| formula | system | theory | remark | result |
|---|---|---|---|---|
| clean strained Si(001)-(2×1), ε$_∥$ = +3.0% | reaction SiH4(g) → SiH3* + H* (dissociative adsorption) at the two atoms of one dimer (bare Si and bare Si), in-plane supercell area 2.51 nm² | r2SCAN+rVV10 | - | ZPE correction to the activation barrier, relative to the adsorbed state -0.02 eV; difference in zero-point energy between the transition state and the separated reactants 0.02 eV; zero-point energy correction to the adsorption energy before reaction 0.04 eV; zero-point correction to ΔE$_{rxn}$, from the separated reactants to the product 0.06 eV |
| amorphous SiO$_2$ surface with 4.1 OH nm⁻² | etch step (*O)3Si(OH) + HF(g) + H2O(g) → (*O)3SiF + H2O(g) + H2O(g) (HF replacing OH, with H2O as the proton's relay), four-coordinate silicon site, initial bond distances to oxygen 1.59, 1.61, 1.64 and 1.65 Å, 1.45 nm² cell | r2SCAN+rVV10 | one patch of a glass that a learned potential made; one site of one small amorphous model; the surface is metastable, as it has a lower form | ZPE correction to the activation energy from the adsorbed state -0.03 eV; ΔZPE‡ (separated reactants → TS) 0.15 eV; zero-point energy correction to the co-adsorption energy of the reactant pair before reaction 0.18 eV; ZPE(separated products) − ZPE(separated reactants) 0.00 eV |